DFT results

[LAK on r²SCAN geometries] amorphous 2:1:2 indium-gallium-zinc oxide, O atom (bonded to 2 In and 1 Zn; to 2 In, 1 Ga and 1 Zn without the defect; 3.31 Å from the defect) at an O vacancy (charge 0; the missing O was bonded to 2 In, 1 Ga and 1 Zn; nearest metals Zn at 1.5 Å, Ga at 1.6 Å, In at 2.7 Å, In at 2.7 Å and Zn at 3.2 Å) (remark: such values missed their lab check; a learned potential made the glass): quadrupole coupling C_Q of ¹⁷O = -3.35 MHz
[PBEsol ΔSCF on r²SCAN+rVV10 geometries] H-terminated Si(100)-(2×1) (one H per dimer atom), surface Si atom (bonded to H and 2 Si, and to Cl of the adsorbate; 0.1 Å above the adsorbate-free surface's top heavy atom) beside adsorbed atomic Cl, surface coverage 0.85 nm⁻² (remark: its lab check passed, but had no case like this; a bond of the surface opens): core-level Si 2p3/2 binding energy (from the vacuum level of the adsorbate-free surface, calibrated to one measured line) = 105.06 eV, core-level Si 2p3/2 binding-energy shift (relative to the substrate's own line) = 1.07 eV
[DFT (PBEsol)] hydroxylated (101) face of α-cristobalite SiO₂ with 4.9 OH nm⁻² present as single silanols, band of the rock of CH3 bonded to N (mixed with the bend of OH bonded to Si; the higher in wavenumber of 2 such; one mode per cell) at the reacting site after the step O-HfCl3* + MeNH2 → O-HfCl2(NHMe)* + HCl (earlier: HfCl4 binds at O-H and loses Cl as HCl), A_cell = 1.6 nm² (remark: not checked against measurements; another conformer than in r2SCAN+rVV10; the product may have lower forms; rough, from few k-points): infrared intensity (per cell, summed over both in-plane directions) = 43 km/mol
[r²SCAN+rVV10] clean (101̄0) face of GaN, reaction N2H4(g) → NH2* + NH2* (dissociative adsorption; NH2 goes to the Ga atom and NH2 to the N atom) at two top atoms that face each other across a trough (bare Ga and bare N), lateral cell area of 1.32 nm²: length of the new N-Ga bond in the product = 2.09 Å, length of the new N-N bond in the product = 1.47 Å
[r²SCAN on HSE06 geometries] c-indium(III) oxide, Co(In), charge -1, spin 3/2, on the In site with 6 O at a mean 2.19 Å, about C2 symmetry, nucleus: In with 6 O at 2.15 to 2.21 Å, 3.33 Å from the atom with the most spin, mean of 2 alike: quadrupole coupling eQVzz/h of ¹¹⁵In = 140 MHz, net spin on the atom (in its Voronoi cell) = 0.000 electrons
[RPBE//rev-vdW-DF2] I loss from SiI₃OCH₃* to give SiI₂OCH₃* and I* on the Si-terminated (210) facet of HfSi (axis convention b < c < a) (remark: an adsorbate has partly split; it probably has a faster way to split): activation barrier from the adsorbed reactant = 0.07 eV
[DFT (r2SCAN)] rhombohedral BTO (R3m), Si(Ba): distance from the Si atom to its nearest neighbour, O (charge +2) = 1.65 Å, displacement of the Si atom from the lattice site (charge +2) = 1.34 Å, distance from the Si atom to its nearest neighbour, O (charge 0) = 1.82 Å, displacement of the Si atom from the lattice site (charge 0) = 1.03 Å
[LAK on r²SCAN geometries] amorphous In-Ga-Zn oxide (In:Ga:Zn = 2:3:1), Zn atom (bonded to 4 O; 3.51 Å from the defect) at an O vacancy holding one H (charge -1; as H on metal; the missing O was bonded to 1 In, 2 Ga and 1 Zn; nearest metals Ga at 1.6 Å, Ga at 1.8 Å, Zn at 2.5 Å, In at 2.8 Å and Ga at 3.3 Å) (remark: such values missed their lab check; a learned potential made the glass; metals trap two of the electrons, and in HSE06 such forms are almost never as stable as charge +1): quadrupole coupling C_Q of ⁶⁷Zn = -20.3 MHz
[hybrid DFT (HSE06)] H_i point defect near the interface of a-HfO₂ on a-Al₂O₃, 2.7 Å from interface 1 in a-HfO₂, bonded to 1 O for q = +1 and to 2 Hf for q = -1, EF at the VBM of a-HfO₂, relative to H₂ molecules (remark: one site in one model; includes a wider rearrangement of the stack; its depth differs with its charge; not checked against measurements): formation energy (charge +1) = -3.21 eV
[B3LYP-D4/C-PCM] third transition state in the aqueous cleavage of the Si-Sb bond of Si(OH)3-SbH2 (a cluster model of antimony-doped silicon) by F⁻, 3 further explicit waters, etchant at 1 mol/L, associative path; at this point: H transfer: Si-Sb distance (bond to the leaving group) = 4.302 Å, magnitude of the imaginary frequency = 1212 cm-1
[DFT (r2SCAN)] tetragonal SrTiO3 (I4/mcm), vacancy of O next to interstitial H, charge +1, Cs but nearly C2v symmetry, local vibrational mode: the highest of 3 (remark: the perfect host has unstable modes in r2SCAN; the H fills the vacancy; rough, as the stretch pulls hard on its neighbours): harmonic wavenumber = 1269 cm-1, harmonic wavenumber (70-site cell, one k-point) = 1263 cm-1, harmonic wavenumber (D in place of the defect's H) = 937 cm-1
[r²SCAN on HSE06 geometries] alpha-quartz germania (P3₁21), Al(Ge)-F(O) pair, charge -1, spin 1/2, about C1 symmetry, nucleus: O with 2 Ge at 1.73 to 1.79 Å, 1.79 Å from the atom with the most spin, the lower in isotropic coupling's size of 2 such (remark: this charge is never the stable one; in a test radical the isotropic part was over 25% off the all-electron value): isotropic ¹⁷O hyperfine coupling a = -63.1 MHz, axial ¹⁷O hyperfine coupling b (A∥ = a + 2b) = -14.9 MHz
[optB88-vdW//rev-vdW-DF2] bond-breaking step MoO₂Cl₂* → MoO₂Cl* + chlorine adatom on molybdenum (110) with a preadsorbed CO density of 7.1 nm⁻², lateral cell area: 1.12 nm² (remark: the same calculation in rev-vdW-DF2 missed its lab check on clean surfaces' barriers; it may split as it lands): activation barrier from the adsorbed reactant = 0.10 eV
[DD-r²SCAN] carbon (Fd3̄m), Al(C)-Be(C) pair, most stable configuration of each charge state: transition level above valence band (+1/0) = 0.66 eV, pressure coefficient of the transition level's height above the valence band (+1/0) = 1 meV/GPa, pressure coefficient of the transition level's depth below the conduction band (+1/0) = 4 meV/GPa
[DFT (r2SCAN)] amorphous 1:1:4 indium-gallium-zinc oxide, In atom (bonded to 6 O at 2.09 to 2.52 Å), non-defective cell, melt-quench realization 6 (remark: such values missed their lab check, which had only other elements; a learned potential made the glass; the sign means little, as η is near 1): quadrupole coupling C_Q of ¹¹⁵In = 251 MHz, field-gradient asymmetry η = 0.91
[ωB97M-V/SMD//B3LYP-D4] third transition state in the aqueous cleavage of the Si-Ge bond of Si(OH)2-Ge on an edge of a ten-atom cage cut from silicon and capped with H, as on a (100) face, with Si elsewhere (a cluster model of SiGe) by water, 3 further explicit waters, in pure water, associative path; at this point: 2 H transfers: intrinsic atomic orbital charge on the central Si = 1.59 e, intrinsic atomic orbital charge on the leaving Ge = -0.40 e